crystal; symmetry; system; method; remark; result; measured
monoclinic B2Al2NP3; #5; -; DFT-HSE06; -; "lattice constant a 10.11 Å; lattice constant b 4.835 Å; lattice constant c 4.851 Å; density 2.865 g/cm³; mean distance to the nearest neighbour 1.841 Å; β of the conventional cell 116.9 °"; -
monoclinic Sn2CdBeSbAs3; #8; -3.6% (001) biaxial strain; SevenNet-0 (machine-learned potential); without LO-TO splitting; highest zone-center phonon frequency 435 cm-1; -
rhombohedral RuZrSi2; #166; -; DFT-HSE06; -; lowest optical phonon at the zone centre (negative if imaginary) 137.9 cm⁻¹; -
rhombohedral Mo6Ta; #166; -1% (0001) biaxial strain; DFT-HSE06; -; "density of states within about 0.2 eV of the Fermi level 0.348 states/eV per atom; energy relative to the unstrained cell 4.516 meV/atom; mean in-plane stress, positive in tension -4.614 GPa"; -
trigonal InCuSe2; #156; -; DFT-r2SCAN; -; bulk modulus 57 GPa; InCuSe2 (I-42d): bulk modulus 75 GPa
LiBTiO4; I-4; -; DFT-PBEsol; without LO-TO splitting; highest zone-center phonon frequency 896 cm-1; -
tetragonal Hg2Au4YLa5; #107; -; r2SCAN+SOC; -; volume 26.9 Å³/atom; -
tetragonal KN3; -; -; DFT-HSE06; -; calculated band gap 5.51 eV; -
rhombohedral Lu2S3; #148; -; WC; -; calculated smallest direct gap 2.555 eV; -
rhombohedral BiBaO3; -; +0.75% (11-20) biaxial strain; DFT-HSE06; doubtful: the cells may differ in a second way, such as a distortion that only some of them made, so their differences needn't come from the stated change; "calculated smallest direct gap 2.027 eV; energy relative to the unstrained cell -0.523 meV/atom"; -
tetragonal AlGa2InP4; #115; +0.5% (001) biaxial strain; DFT-PBEsol; -; calculated smallest direct gap 1.327 eV; -
Ti2NbAlC2; P63mc; -; r2SCAN+SOC; -; calculated band gap 0.00 eV; -